According to vdW-DF3-opt2, Cd6SeTe5 in R3 has an effective mass of electrons of 0.05 m_0.